DFT results

When SrCuO2 in Cmcm is calculated with r²SCAN, the NN Cu–O separation is 1.90 Å and the NN Sr–O separation is 2.48 Å.
We ran HSE06 on a (110)-oriented surface of Zn4OS3 in P-43m, #215 (Zn-terminated, with 2 S beneath, from the bulk band edges) and found that its electron affinity (EA) is 4.77 eV.
We ran r²SCAN on the (010) surface of BaTi2O5 in C2/m (ending in BaTi2O5 over BaTi2O5) and found that its vertical relaxation of surface titanium (negative towards the centre of the slab) is -0.13 Å.
When a disordered solid solution of Bi1.933B0.067Te3 in R-3m, #166 is calculated with r2SCAN+rVV10 (remark: The cell didn't keep the structure that is given, since its atoms moved up to 1.2 Å from their sites, so its values are those of a distorted form), the mean bond length d_av(Bi–Te) is 3.16 Å and the mean bond length d_av(B–Te) is 3.18 Å.
When an indium-site vacancy next to a nitrogen-on-oxygen substitution (V_In–N_O) in bixbyite In2O3 is calculated with HSE06, the (+4/+2) defect level above the top of the valence band is 1.02 eV, the (+4/+2) defect level below the bottom of the conduction band is 1.59 eV, the (+2/0) defect level above the top of the valence band is 2.38 eV and the (+2/0) defect level below the bottom of the conduction band is 0.22 eV.
When Li on Sr's site in SrNb2O6 in P21/c is calculated with r2SCAN with HSE06 band edges, the no. of unpaired e⁻ (charge +3) is 0.00, the no. of unpaired e⁻ (charge +2) is 1, the no. of unpaired e⁻ (charge +1) is 0.00 and the no. of unpaired e⁻ (charge -1) is 0.00.
When a (10-11)-oriented surface of Al2SrSi2 in P-3m1, #164 (Al-terminated, with Si beneath) is calculated with r²SCAN, the vertical relaxation of surface aluminum (negative towards the centre of the slab) is -0.40 Å.
We ran r2SCAN+U+rVV10 on a (114)-oriented surface of W2K4OCl10 in I4/mmm, #139 (terminated by OCl2 (out of OCl4), with Cl beneath, from the bulk band edges) and found that its electron affinity (EA) is 4.60 eV.